Formula, Case, Method, Remark, Net s spin on the atom (in its PAW sphere) [electrons], Net p spin on the atom (in its PAW sphere) [electrons], Net d spin on the atom (in its PAW sphere) [electrons]
"a-InGaZnO4 (low density, 5.53 g/cc)", "Zn atom (neighbours O at 1.99, 2.01, 2.01 and 2.05 Å; nearest metal Ga at 2.87 Å; 1.87 Å from the defect) at an O vacancy (charge +1; the missing O was bonded to 1 In, 1 Ga and 1 Zn; nearest metals Ga at 1.7 Å, Zn at 1.9 Å, In at 2.3 Å, Ga at 2.8 Å and Ga at 3.3 Å)", DFT (r2SCAN), a learned potential made the glass; this form is never the stable one in HSE06, 0.010, 0.022, 0.024